| crystal | space group | theory | ΔE_f [eV atom⁻¹] |
|---|---|---|---|
| ordered Rb0.5Na2.5As | Immm | MACE-MPA-0 (machine-learned potential) | -0.36 |